Calculated properties

According to LDA, orthorhombic AlO₄W [Cmmm] (remark: doubtful: it includes the strain energy of another functional's geometry) has a formation energy of -2.84 eV/atom.

At the r²SCAN level, orthorhombic Ca₂InPt₂ [Immm] shows a formation energy of -0.97 eV/atom.

At the vdW-DF-C09 level, rhombohedral MgO₆Sn₂Sr [R3] (remark: doubtful: it includes the strain energy of another functional's geometry) shows a formation energy of -2.31 eV/atom.

At the SevenNet-0 (machine-learned potential) level, monoclinic Al₄CoPt₂ [C2/m] shows a formation energy of -0.66 eV/atom.